dissociation of adsorbed N2H4 into 2 adsorbed NH2 on Mo(321) with 9.0 preadsorbed CO per nm², 1.11 nm² cell by harmonic transition-state theory on rev-vdW-DF2 (remark: this method missed its lab check on clean surfaces' barriers; the layer has a lower arrangement that the search missed; counts from the reactant's rearranged layer; the search may have missed a lower arrangement of the layer; any barrier to entering the layer is left out) -> log10(reaction probability per collision from the gas) at 300 °C, site blocking by the layer ignored 0.0
reaction Rh(EtCp)(chd)* → Rh(cyclo[CH2CHCHCHCHCH])(EtCp)* + H* on Rh(111) precovered with 7.6 CO per nm², 1.57 nm² cell, chd: 1,3-cyclohexadiene by harmonic transition-state theory on optB88-vdW//rev-vdW-DF2 (remark: the same calculation in rev-vdW-DF2 missed its lab check on clean surfaces' barriers; any barrier to entering the layer is left out; may be too fast, as any rise to the separated fragments isn't counted) -> log10(reaction probability per collision from the gas) at 300 °C, site blocking by the layer ignored 0.0
reaction Ir(C2H4)2(Cp)* → Ir(C2H4)(Cp)* + C2H4* on Ir(111) precovered with 7.4 O per nm², 1.61 nm² cell by harmonic transition-state theory on r2SCAN+rVV10//rev-vdW-DF2 (remark: the same calculation in rev-vdW-DF2 missed its lab check on clean surfaces' barriers; the barrier may be far too high, as the path may not begin at the reactant's lowest pose; any barrier to entering the layer is left out; DFT didn't follow the whole path; may be too fast, as any rise to the separated fragments isn't counted) -> log10(reaction probability per collision from the gas) at 300 °C, site blocking by the layer ignored -1.6
O2_ads → 2 O_ads on Ru(0001) (CO precoverage = 5.9 nm⁻²), 1.02 nm² cell by harmonic transition-state theory on RPBE//rev-vdW-DF2 (remark: any barrier to entering the layer is left out; no saddle, as the path falls straight to the products) -> log10(reaction probability per collision from the gas) at 300 °C, site blocking by the layer ignored 0.0